Relaxed structures from a DFT study of these cases:
- perovskite CaTiO3 with 1 Sr for Ca and 1 Zr for Ti in 8 formula units; one quasi-random cell, stress-free
- perovskite SrZrO3; stress-free

They can include metastable forms, forms that only their symmetry keeps from distorting, and reference structures, such as a clean host or a free molecule. Many lattices were held, and may come from another functional. Learned potentials proposed many of the starting structures, and made any amorphous part.

A crystal, started in the perovskite structure (7 Ca, 24 O, 1 Sr, 7 Ti and 1 Zr atoms), relaxed in r2SCAN+rVV10 with the lattice free:
40
Lattice="7.6998 -0.0074 -0.0566 -0.0074 7.6823 0.0035 -0.0566 0.0035 7.7128" pbc="T T T"
Ca 7.463 3.811 0.013
Ca 3.759 3.815 0.177
O 1.632 3.776 1.414
O 7.605 6.141 1.48
O 7.652 1.59 1.558
O 5.345 0.022 1.737
Ti 5.8 1.888 1.873
Ti 5.769 5.716 1.94
Zr 1.899 5.758 1.912
Ti 1.958 1.972 1.988
O 6.181 3.847 2.023
O 3.818 2.316 2.157
O 3.9 5.358 2.227
O 2.201 0.083 2.314
Ca 4.029 0.029 3.747
Sr 0.044 0.054 3.768
O 5.966 1.745 3.8
O 1.614 2.298 3.825
O 6.048 5.947 3.799
O 1.561 5.382 3.91
Ca 3.682 3.824 4.025
Ca 7.504 3.826 4.023
O 3.828 1.649 5.447
O 3.843 6.021 5.384
O 5.56 3.837 5.471
O 1.643 7.678 5.57
Ti 5.706 1.928 5.755
Ti 1.867 5.778 5.791
Ti 5.678 5.752 5.796
Ti 1.914 1.959 5.856
O 5.961 0.006 6.012
O 2.271 3.826 6.032
O -0.026 2.176 6.051
O -0.019 5.506 6.118
Ca 3.947 0.027 7.508
Ca 0.128 0.055 7.541
O 5.365 5.507 7.642
O 2.271 6.1 7.631
O 2.176 1.586 7.672
O 5.412 2.179 7.652

A crystal, started in the perovskite structure (7 Ca, 24 O, 1 Sr, 7 Ti and 1 Zr atoms), relaxed in LDA with the lattice free:
40
Lattice="7.613 -0.0073 -0.0724 -0.0073 7.5909 0.0034 -0.0725 0.0034 7.6261" pbc="T T T"
Ca 7.356 3.772 0.007
Ca 3.703 3.763 0.186
O 1.605 3.729 1.368
O 7.514 6.08 1.435
O 7.574 1.555 1.516
O 5.265 0.011 1.694
Ti 5.72 1.886 1.839
Ti 1.917 1.941 1.947
Zr 1.875 5.688 1.889
Ti 5.69 5.666 1.884
O 6.129 3.793 2.001
O 3.778 2.294 2.138
O 3.85 5.26 2.204
O 2.179 0.08 2.316
Sr 0.044 0.05 3.705
Ca 4.005 0.034 3.683
O 5.9 1.703 3.748
O 5.968 5.895 3.75
O 1.577 2.286 3.788
O 1.517 5.302 3.866
Ca 3.611 3.771 3.98
Ca 7.399 3.783 3.976
O 3.778 5.977 5.311
O 3.771 1.612 5.369
O 5.473 3.793 5.374
O 1.593 0.005 5.505
Ti 5.64 1.907 5.677
Ti 1.851 5.701 5.722
Ti 5.619 5.686 5.706
Ti 1.883 1.927 5.77
O 5.894 0.006 5.958
O -0.042 2.173 5.998
O 2.258 3.79 5.965
O -0.04 5.426 6.057
Ca 3.902 0.028 7.383
Ca 0.14 0.054 7.444
O 2.236 6.053 7.546
O 2.151 1.556 7.591
O 5.323 2.172 7.558
O 5.277 5.416 7.552

A crystal, started in the perovskite structure (7 Ca, 24 O, 1 Sr, 7 Ti and 1 Zr atoms), relaxed in PBEsol with the lattice free:
40
Lattice="7.6936 -0.0081 -0.0633 -0.0081 7.6706 0.0033 -0.0634 0.0033 7.703" pbc="T T T"
Ca 7.477 3.794 0.022
Ca 3.758 3.805 0.184
O 1.641 3.771 1.406
O 7.654 1.581 1.54
O 7.599 6.14 1.47
O 5.338 0.024 1.718
Ti 5.813 1.871 1.861
Zr 1.901 5.749 1.911
Ti 5.774 5.697 1.938
Ti 1.976 1.967 1.993
O 6.191 3.842 2.025
O 3.82 2.317 2.153
O 3.893 5.342 2.217
O 2.209 0.081 2.324
Ca 4.068 0.024 3.732
Sr 0.056 0.051 3.75
O 5.964 1.724 3.787
O 1.609 2.299 3.819
O 6.024 5.96 3.789
O 1.53 5.377 3.904
Ca 3.689 3.813 4.013
Ca 7.506 3.815 4.029
O 3.818 1.632 5.431
O 5.537 3.828 5.437
O 3.809 6.024 5.369
O 1.609 7.669 5.562
Ti 5.717 1.935 5.748
Ti 1.935 1.963 5.846
Ti 5.766 5.738 5.813
Ti 1.965 5.803 5.751
O 5.948 0.002 6.017
O -0.037 2.181 6.045
O 2.27 3.822 6.02
O 7.632 5.474 6.048
Ca 0.162 0.048 7.52
Ca 3.959 0.02 7.486
O 5.401 2.189 7.637
O 5.341 5.486 7.629
O 2.238 6.109 7.619
O 2.179 1.578 7.659
